a-SiO2 (4.1 OH/nm²), reaction O-H* + Hf(MeCp)2Me(OMe) → O-Hf(MeCp)2(OMe)* + CH4 (Hf(MeCp)2Me(OMe) = methoxo(methyl)bis(methylcyclopentadienyl)hafnium) at a full inhibitor layer of (dimethylamino)trimethylsilane (bound by SiMe3(NMe2) + H* → SiC3H9* + C2H7N; 2.8 per nm²), less one molecule per cell,, surface cell area 1.45 nm²
functional: r2SCAN+rVV10
remark: one patch of a glass that a learned potential made; the slab has a lower form
Bader charge of the reacting O atom at the transition state: -1.52 e
Bader charge of the reacting H atom at the transition state: 0.52 e
Bader charge of the reacting Hf atom at the transition state: 2.33 e
Bader charge of the reacting C atom at the transition state: -0.51 e

hydroxylated monoclinic ZrO2 (-111) surface with a bridging OH density of 4.5 nm⁻², reaction O-H* + Ru(tmm)(CO)3 → O-Ru(CO)3(tmm·H)* (Ru(tmm)(CO)3 = tricarbonyl(trimethylenemethane)ruthenium) at a full inhibitor layer of butanethiol (bound by BuSH + OH* → C4H9S* + H2O; 3.0 per nm²), less one molecule per cell,, surface cell area 1.33 nm²
functional: r2SCAN+rVV10
remark: an unconfirmed saddle
Bader charge of the reacting O atom at the transition state: -1.26 e
Bader charge of the reacting H atom at the transition state: 0.24 e
Bader charge of the reacting Ru atom at the transition state: 0.97 e
Bader charge of the reacting C atom at the transition state: -0.24 e

amorphous HfO2 with 6.7 OH per nm², reaction O-H* + Hf(NMe2)4 → O-Hf(NMe2)3* + HNMe2 (Hf(NMe2)4 = tetrakis(dimethylamido)hafnium) at a full inhibitor layer of methanesulfonic acid (bound by MeSO3H + OH* → CH3SO3* + H2O; 4.2 per nm²), less one molecule per cell,, 1.19 nm² cell
functional: r2SCAN+rVV10
remark: an unconfirmed saddle; one patch of a glass that a learned potential made; the reference layer relaxed to a lower form
Bader charge of the reacting O atom at the transition state: -1.34 e
Bader charge of the reacting H atom at the transition state: 0.41 e
Bader charge of the reacting Hf atom at the transition state: 2.51 e
Bader charge of the reacting N atom at the transition state: -1.13 e

amorphous TiO2 with 4.1 OH per nm², reaction O-[C3H9Si]* + Ti(NMe2)4 → O-Ti(NMe2)3* + [C3H9Si]NMe2 (Ti(NMe2)4 = tetrakis(dimethylamido)titanium) at a full inhibitor layer of (dimethylamino)trimethylsilane (bound by SiMe3(NMe2) + H* → SiC3H9* + C2H7N; 3.4 per nm²), less one molecule per cell,, 1.46 nm² cell
functional: r2SCAN+rVV10
remark: one patch of a glass that a learned potential made
Bader charge of the reacting O atom at the transition state: -1.38 e
Bader charge of the reacting Si atom at the transition state: 2.98 e
Bader charge of the reacting Ti atom at the transition state: 2.11 e
Bader charge of the reacting N atom at the transition state: -1.33 e

Cu2O(100) with 5.6 bridging OH per nm² (a model of copper's native oxide), reaction O-H* + HfCl4 → O-HfCl3* + HCl at a full inhibitor layer of aniline (bound by aniline + OH* → C6H6N* + H2O; 4.2 per nm²), 1.43 nm² cell
functional: r2SCAN+rVV10
Bader charge of the reacting O atom at the transition state: -1.22 e
Bader charge of the reacting H atom at the transition state: 0.39 e
Bader charge of the reacting Hf atom at the transition state: 2.46 e
Bader charge of the reacting Cl atom at the transition state: -0.41 e

amorphous Si3N4 surface with 4.3 NH2 nm⁻² and 4.3 NH nm⁻², reaction [C5HF6O2]* + Ru(tmm)(CO)3 → [C5HF6O2]Ru(tmm)(CO)2* + CO (Ru(tmm)(CO)3 = tricarbonyl(trimethylenemethane)ruthenium) at a full inhibitor layer of hexafluoroacetylacetone (enol) (bound by Hhfac + NH2* → C5HO2F6* + NH3; 1.7 per nm²), surface cell area 1.16 nm²
functional: r2SCAN+rVV10
remark: one patch of a glass that a learned potential made; the slab has a lower form
Bader charge of the reacting O atom at the transition state: -1.16 e
Bader charge of the reacting Ru atom at the transition state: 0.86 e
Bader charge of the reacting C atom at the transition state: 1.18 e

a-Al2O3 (7.2 OH/nm²), reaction O-[C5H15N2Si]* + MoO2Cl2 → O-MoO2Cl* + [C5H15N2Si]Cl at a full inhibitor layer of tris(dimethylamino)(methyl)silane (bound by SiMe(NMe2)3 + H* → SiC5H15N2* + C2H7N; 1.8 per nm²), less one molecule per cell,, surface cell area 1.11 nm²
functional: r2SCAN+rVV10
remark: an unconfirmed saddle; one patch of a glass that a learned potential made; the slab has a lower form
Bader charge of the reacting O atom at the transition state: -1.32 e
Bader charge of the reacting Si atom at the transition state: 3.07 e
Bader charge of the reacting Mo atom at the transition state: 2.59 e
Bader charge of the reacting Cl atom at the transition state: -0.77 e

amorphous Si2N2O with 1.7 NH2, 3.4 OH and 3.4 NH per nm², reaction O-H* + BCl3 → O-BCl2* + HCl, 1.18 nm² cell
functional: r2SCAN+rVV10
remark: one patch of a glass that a learned potential made; the slab has a lower form
Bader charge of the reacting O atom at the transition state: -1.68 e
Bader charge of the reacting H atom at the transition state: 0.51 e
Bader charge of the reacting N atom at the transition state: -1.45 e
Bader charge of the reacting B atom at the transition state: 2.21 e
Bader charge of the reacting Cl atom at the transition state: -0.70 e

clean Cu(111) surface, reaction [C4H9O3P]H* + Hf(NMe2)4 → [C4H9O3P]Hf(NMe2)3* + HNMe2 (Hf(NMe2)4 = tetrakis(dimethylamido)hafnium) at a full inhibitor layer of butylphosphonic acid (bound by BuPO3H2 → PC4H10O3* + ½ H2; 5.4 per nm²), less one molecule per cell,, surface cell area 1.48 nm²
functional: r2SCAN+rVV10
remark: the reference layer relaxed to a lower form
Bader charge of the reacting O atom at the transition state: -1.55 e
Bader charge of the reacting H atom at the transition state: 0.47 e
Bader charge of the reacting Hf atom at the transition state: 2.43 e
Bader charge of the reacting N atom at the transition state: -1.20 e

clean Mo(110) surface, reaction MoOF4 → MoF4* + O* at a full inhibitor layer of butanethiol (bound by BuSH → C4H9S* + ½ H2; 5.9 per nm²), less one molecule per cell,, surface cell area 1.54 nm²
functional: r2SCAN+rVV10
remark: the inhibitors move aside, over an unknown barrier
Bader charge of the reacting O atom at the transition state: -1.13 e

(0001) surface of wurtzite CoO bearing 5.7 bridging OH groups per square nanometre, representing cobalt native oxide, reaction O-H* + MoO2Cl2 → O-MoO2Cl* + HCl at a full inhibitor layer of acetic acid (bound by AcOH + OH* → C2H3O2* + H2O; 5.7 per nm²), less one molecule per cell,, surface cell area 1.40 nm²
functional: r2SCAN+rVV10
Bader charge of the reacting O atom at the transition state: -1.10 e
Bader charge of the reacting H atom at the transition state: 0.51 e
Bader charge of the reacting Mo atom at the transition state: 2.57 e
Bader charge of the reacting Cl atom at the transition state: -0.55 e

a-Ta2O5 (4.7 OH/nm²), reaction O-[C4H12NSi]* + MoO2Cl2 → O-MoO2Cl* + [C4H12NSi]Cl at a full inhibitor layer of bis(dimethylamino)dimethylsilane (bound by SiMe2(NMe2)2 + H* → SiC4H12N* + C2H7N; 3.1 per nm²), less one molecule per cell,, surface cell area 1.27 nm²
functional: r2SCAN+rVV10
remark: one patch of a glass that a learned potential made; the slab has a lower form
Bader charge of the reacting O atom at the transition state: -1.32 e
Bader charge of the reacting Si atom at the transition state: 2.99 e
Bader charge of the reacting Mo atom at the transition state: 2.59 e
Bader charge of the reacting Cl atom at the transition state: -0.73 e

amorphous WO3 with 4.1 OH per nm² (a model of tungsten's native oxide), reaction C4H9S* → C4H8 + S* + H* at a full inhibitor layer of butanethiol (bound by BuSH + OH* → C4H9S* + H2O; 4.1 per nm²), 1.46 nm² cell
functional: r2SCAN+rVV10
remark: one patch of a glass that a learned potential made
Bader charge of the reacting O atom at the transition state: -0.96 e
Bader charge of the reacting S atom at the transition state: -0.53 e
Bader charge of the reacting H atom at the transition state: 0.44 e